DFT results

WMoV2Li4O8 [P-1]
functional: TPSS
density of states within about 0.4 eV of the Fermi energy: 0.384 states/eV per atom

Hf2S3Se [P3m1], neutral S-on-Se antisite, 24-atom cell, from the pure elements
functional: DFT (PBE)
remark: doubtful: it includes the strain energy of another functional's geometry
formation energy E_f: -0.45 eV

In2Sc6CN [Fm-3m]
functional: DFT (PBE)
density of states within about 0.4 eV of the Fermi energy: 0.349 states/eV per atom

Ga2In3As4Sb [Imm2]
functional: DFT (PBE)
cell volume per atom: 29.0 A^3/atom

ZrHf3N4 [Pm-3m]
functional: PET-OMat-S (machine-learned potential)
K_0: 252 GPa

AlScO3(11-20) [R3m], 6.4 Å film
functional: SevenNet-l3i5+D3(BJ) (machine-learned potential)
surface energy per unit area: 1.66 J m-2

Ti2GeO6 [C2]
functional: LAK
remark: doubtful
directionally averaged hole effective mass (harmonic mean): 2.721 m0

NbTaY2O8 [C2]
functional: LAK
calculated largest gap near E_F: 4.243 eV
calculated energy gap between occupied and unoccupied states: 4.243 eV

Ge2SbBiS5 [P3m1], isolated sheet, 1 layer
functional: r2SCAN+rVV10
remark: doubtful
conduction band minimum below the vacuum level: 5.03 eV

Sn2AuCu2Ag [I4mm]
functional: PET-OMAD-S (machine-learned potential)
remark: without LO-TO splitting
highest Γ-point phonon frequency: 182 cm^-1

ReMoS4 [C2/m], isolated sheet, 5 layers
functional: DFT (LDA)
calculated band-gap energy: 0.00 eV

Ge2SSe, neutral vacant S site (VS) in a sheet, 32-atom cell, from the pure elements
functional: DFT (r2SCAN)
remark: doubtful: it includes the strain energy of another functional's geometry
formation energy E_f: 2.24 eV